Calculated properties

We ran r2SCAN+rVV10 on Zn2TeSe (P-4m2) and found that its magnetic moment is 0.00 μB/atom. We ran r2SCAN+rVV10 on K4Pd(PO4)2 (P-1) and found that its magnetic moment is 0.00 μB/atom.